Calculated properties

formula; system; functional; remark; result
the reaction SiI2* → SiI* + I* on Si-terminated TaSi2(10-12) precovered with 15.7 Si per nm²; 1.53 nm² cell; harmonic transition-state theory on RPBE//rev-vdW-DF2; "the barrier may be too high, as the path starts above the reactants' lowest state; counts from the reactant's rearranged layer; the top may be too high, as its layer is in a higher form than the reactant's; the layer is metastable"; base-10 logarithm of the reactive sticking coefficient at 300 °C 0.0
Ir(CH2CHCH2)3* → Ir(CH2CHCH2)2(CH2CCH2)* + H* on Ir(211) precovered with 7.7 CO/nm²; 1.82 nm² cell; harmonic transition-state theory on RPBE//rev-vdW-DF2; "any barrier to entering the layer is left out; may be too fast, as any rise to the separated fragments isn't counted"; log10 of the reactive sticking probability at 300 °C, assuming no blocking by the layer -29.9
reaction RhCp(CO)2* → Rh(cyclo[CCHCHCHCH])(CO)2* + H* on Rh(211) precovered with 7.9 NH per nm²; 1.78 nm² cell; harmonic transition-state theory on rev-vdW-DF2; "this method missed its lab check on clean surfaces' barriers; the barrier may be too low, as DFT didn't follow the whole path; DFT didn't follow the whole path; the saddle is mainly another motion than the bond's breaking; may be too fast, as any rise to the separated fragments isn't counted"; log10 of the reactive sticking probability at 300 °C, assuming no blocking by the layer 0.0
dissociation of adsorbed IrCl(CO)3 into adsorbed Ir(CO)3 and adsorbed Cl on the Si-terminated (011) surface of IrSi (b < a < c setting) precovered with 10.2 H per nm²; 1.57 nm² cell; harmonic transition-state theory on optB88-vdW//rev-vdW-DF2; "the same calculation in rev-vdW-DF2 missed its lab check on clean surfaces' barriers; the layer rearranges into a higher form than its reference, and a lower one may exist; any barrier to entering the layer is left out; may be too fast, as any rise to the separated fragments isn't counted"; log10 of the reactive sticking probability at 300 °C, assuming no blocking by the layer 0.0
the reaction Cu(P(CH3)3)(Cp)* → Cu(Cp)* + P(CH3)3* on Al-terminated θ-CuAl2(001) precovered with 6.0 C2H5 per nm²; 1.83 nm² cell; harmonic transition-state theory on RPBE//rev-vdW-DF2; "the surface itself rearranges; the layer rearranges into a higher form than its reference, and a lower one may exist; the search may have missed a lower arrangement of the layer; getting through the layer probably has a higher barrier; may be too fast, as any rise to the separated fragments isn't counted"; log10 of the reactive sticking probability at 300 °C, assuming no blocking by the layer -38.1
scission of surface-bound Al(CH3)3 into surface-bound Al(CH3)2 and CH3 on Mo(321) predosed with Cl to 7.2 atoms/nm²; 1.11 nm² cell; harmonic transition-state theory on r²SCAN+rVV10//rev-vdW-DF2; "the same calculation in rev-vdW-DF2 missed its lab check on clean surfaces' barriers; the layer rearranges into a higher form than its reference, and a lower one may exist; may be too fast, as any rise to the separated fragments isn't counted"; log10 of the reactive sticking probability at 300 °C, assuming no blocking by the layer -0.4
the reaction Ru(acac)2(CO)2* → Ru(acac)(CO)2* + acac* on Ru(0001) precovered with 7.5 O per nm²; 1.59 nm² cell, acac: acetylacetonate; harmonic transition-state theory on r²SCAN+rVV10//rev-vdW-DF2; "the same calculation in rev-vdW-DF2 missed its lab check on clean surfaces' barriers; any barrier to entering the layer is left out; only an estimate, as no saddle converged; may be too fast, as any rise to the separated fragments isn't counted"; log10 of the reactive sticking probability at 300 °C, assuming no blocking by the layer 0.0
formation of SiH3SiHSiH3* and H* from Si3H8* on the Ni/Si-terminated NiSi(111) slab with Cl preadsorbed at an areal density of 6.9 nm⁻²; 1.16 nm² cell; harmonic transition-state theory on r²SCAN+rVV10//rev-vdW-DF2; "the same calculation in rev-vdW-DF2 missed its lab check on clean surfaces' barriers; no saddle was found on the path"; log10 of the reactive sticking probability at 300 °C, assuming no blocking by the layer -8.5
the reaction SiH3N(CH3)2* → SiH2N(CH3)2* + H* on Si-terminated CoSi2(111) precovered with 3.6 CO per nm²; 1.12 nm² cell; harmonic transition-state theory on r²SCAN+rVV10//rev-vdW-DF2; "the same calculation in rev-vdW-DF2 missed its lab check on clean surfaces' barriers; any barrier to entering the layer is left out; may be too fast, as any rise to the separated fragments isn't counted"; log10 of the reactive sticking probability at 300 °C, assuming no blocking by the layer -1.7
the reaction ScCp2Cl* → Sc(cyclo[CCHCHCHCH])CpCl* + H* on Al/Sc-terminated Al3Sc(111) precovered with 5.4 C2H5 per nm²; 2.03 nm² cell; harmonic transition-state theory on RPBE//rev-vdW-DF2; "the barrier may be too high, as the path starts above the reactants' lowest state; may be too fast, as any rise to the separated fragments isn't counted"; log10 of the reactive sticking probability at 300 °C, assuming no blocking by the layer -38.2
the reaction SiHCl3* → SiHCl2* + Cl* on Si-terminated NbSi2(10-12) precovered with 11.7 F per nm²; 1.53 nm² cell; harmonic transition-state theory on rev-vdW-DF2; "this method missed its lab check on clean surfaces' barriers; the layer has a lower arrangement that the search missed; the barrier may be too high, as the path starts above the reactants' lowest state; the surface itself rearranges; counts from the reactant's rearranged layer; the top may be too high, as its layer is in a higher form than the reactant's; may include a further rebuilding of the surface"; log10 of the reactive sticking probability at 300 °C, assuming no blocking by the layer -14.9
reaction AlH3(N(CH3)3)* → AlH3* + N(CH3)3* on Al-terminated RuAl(100) precovered with 2.5 (EtCp) per nm²; 1.61 nm² cell; harmonic transition-state theory on r²SCAN+rVV10//rev-vdW-DF2; "the same calculation in rev-vdW-DF2 missed its lab check on clean surfaces' barriers; the barrier may be too high, as the path starts above the reactants' lowest state; the layer rearranges into a higher form than its reference, and a lower one may exist; the search may have missed a lower arrangement of the layer; any barrier to entering the layer is left out; only an estimate, as no saddle converged; may be too fast, as any rise to the separated fragments isn't counted"; log10 of the reactive sticking probability at 300 °C, assuming no blocking by the layer 0.0
reaction RhCl(CO)2* → RhCl(CO)* + CO* on Si-terminated MnP-type RhSi(011) (axes b < a < c) precovered with 7.6 CH3 per nm²; 1.58 nm² cell; harmonic transition-state theory on rev-vdW-DF2; "this method missed its lab check on clean surfaces' barriers; the layer rearranges into a higher form than its reference, and a lower one may exist; the search may have missed a lower arrangement of the layer; the barrier may be far too high, as the top wasn't joined to the reactant; no saddle, as the path falls straight to the products; may be too fast, as any rise to the separated fragments isn't counted"; log10 of the reactive sticking probability at 300 °C, assuming no blocking by the layer 0.0
reaction Ni(tmeda)Cl2* → NiCl2* + tmeda* on Al/Ni-terminated NiAl(110) precovered with 11.0 H per nm²; 1.64 nm² cell, tmeda: tetramethylethylenediamine; harmonic transition-state theory on rev-vdW-DF2; "this method missed its lab check on clean surfaces' barriers; any barrier to entering the layer is left out; only an estimate, as no saddle converged; may be too fast, as any rise to the separated fragments isn't counted"; log10 of the reactive sticking probability at 300 °C, assuming no blocking by the layer 0.0
the reaction AlI3* → AlI2* + I* on Al/Co-terminated CoAl(110) precovered with 6.6 Cl per nm²; 0.91 nm² cell; harmonic transition-state theory on r²SCAN+rVV10//rev-vdW-DF2; "the same calculation in rev-vdW-DF2 missed its lab check on clean surfaces' barriers; the saddle has no imaginary mode on a rigid slab; the layer rearranges into a higher form than its reference, and a lower one may exist; any barrier to entering the layer is left out; the slab's lower magnetic state isn't used; may be too fast, as any rise to the separated fragments isn't counted"; log10 of the reactive sticking probability at 300 °C, assuming no blocking by the layer -0.1
dissociation of adsorbed SiH2Cl2 into adsorbed SiHCl2 and H on the Si-terminated C54-TiSi2(111) surface precovered with 10.3 CH3/nm²; 1.36 nm² cell; harmonic transition-state theory on rev-vdW-DF2; "this method missed its lab check on clean surfaces' barriers; the layer has a lower arrangement that the search missed; the surface itself rearranges; counts from the reactant's rearranged layer; may include a further rebuilding of the surface; the barrier may be too low, as DFT didn't follow the whole path"; log10 of the reactive sticking probability at 300 °C, assuming no blocking by the layer -16.1
the reaction NiCl2* → NiCl* + Cl* on Ni-terminated δ-Ni2Si(100) (axes b < a < c) precovered with 5.7 Cl per nm²; 1.05 nm² cell; harmonic transition-state theory on r²SCAN+rVV10//rev-vdW-DF2; "the same calculation in rev-vdW-DF2 missed its lab check on clean surfaces' barriers; the saddle has no imaginary mode on a rigid slab"; log10 of the reactive sticking probability at 300 °C, assuming no blocking by the layer 0.0
Si2H6 decomposition (Si2H6* → 2 SiH3*) on Si-terminated tetragonal MoSi2(112) predosed with 19.4 Mo per nm²; 1.24 nm² cell; harmonic transition-state theory on r²SCAN+rVV10//rev-vdW-DF2; "the same calculation in rev-vdW-DF2 missed its lab check on clean surfaces' barriers; the surface itself rearranges; the layer rearranges into a lower form than its reference; the path may rise further; only an estimate, as no saddle converged; further bonds break past the saddle"; base-10 logarithm of the reactive sticking coefficient at 300 °C 0.0
AlCl3(a) → AlCl2(a) + Cl(a) on Al-terminated Al3Ti(110) predosed to a coverage of 8.6 Br atoms/nm²; 1.4 nm² cell; harmonic transition-state theory on RPBE//rev-vdW-DF2; "the layer has a lower arrangement that the search missed; the surface itself rearranges; the layer rearranges into a higher form than its reference, and a lower one may exist; may include a further rebuilding of the surface; only an estimate, as no saddle converged; may be too fast, as any rise to the separated fragments isn't counted"; log10 of the reactive sticking probability at 300 °C, assuming no blocking by the layer -17.6